Computed values

RhScAl2S6 (#148) was studied in GGA-PBEsol, where its formation enthalpy equals -1.1 eV/atom. Within MACE-MPA-0 (machine-learned potential), YSBr (#59) (remark: doubtful: it includes the strain energy of another functional's geometry) is found to have a formation enthalpy of -2.1 eV/atom. CaBi2TiO6 (#146) was studied in r2SCAN+D3(BJ)-ATM, where its formation enthalpy equals -2.3 eV/atom. Within vdW-DF, Sc4NiIr3 (I4/mmm) (remark: doubtful: it includes the strain energy of another functional's geometry) is found to have a formation enthalpy of -1.0 eV/atom. LiAgSc2Se3Te (P1) was studied in vdW-DF-cx, where its formation enthalpy equals -1.1 eV/atom. InTi2C (#160) was studied in r2SCAN meta-GGA, where its formation enthalpy equals -0.8 eV/atom. Within HSE06 hybrid DFT, TaNb2Pd3 (#123) (remark: doubtful: it includes the strain energy of another functional's geometry) is found to have a formation enthalpy of -0.4 eV/atom. Sb4Se3Te3 (Cm) was studied in PBEsol+D3(BJ) (remark: doubtful: it includes the strain energy of another functional's geometry), where its formation enthalpy equals -0.2 eV/atom.